beta-GaS [No. 194], two-dimensional structure, 3 layers by r2SCAN+D3(BJ) → conduction band minimum below the vacuum level 3.9 eV
Tl2VCS [P-6m2], (11-20) surface, 6.8 Å film by r2SCAN+rVV10 (remark: doubtful) → E_vac − EF 3.4 eV
bcc Fe [No. 229], (110) surface plane, 4.0 Å film by PBEsol → DOS near EF (about ±0.2 eV) 1.199 states/eV per atom, spin polarisation in the vicinity of the Fermi level -54.26 %, highest spin magnetic moment among all atomic sites 2.599 μ_B
CoAg [P-6m2], (11-20) surface, 6.8 Å film by PBE → mean NN distance 2.495 Å, extent of the slab's atomic coordinates along the surface normal 5.849 Å, separation of the closest pair of atoms 2.245 Å
Mo₂W [No. 63], (001) surface plane, 8.9 Å film by r²SCAN → E_vac − EF 4.7 eV
Ga2AlAs3 [P3m1] by PBE → unit-cell edge length a 4.072 Å, unit-cell edge length c 9.962 Å, crystallographic density Dx 4.541 g/cm^3, mean NN distance 2.489 Å, separation of the closest pair of atoms 2.483 Å
Mg₄Se₅Zn [No. 87] by PBE → unit-cell edge length a 8.666 Å, unit-cell edge length c 5.481 Å
ReSTe [No. 186], two-dimensional structure, 4 layers by PBE (remark: doubtful) → E_vac − EF 2.9 eV
CrSiTe₃, two-dimensional structure by PBE → formation energy from the elements -0.2 eV atom⁻¹
RhNi4 [Immm] by MACE-MPA-0 (machine-learned potential) → volume 12 A^3/atom
CdS₂Zn [No. 156] by Stillinger-Weber (force field) → volume 22 A^3/atom
CSi₃ [No. 160], (112̄0) surface plane, 5.1 Å film by PET-OMat-S (machine-learned potential) → surface energy σ 1.1 J m⁻²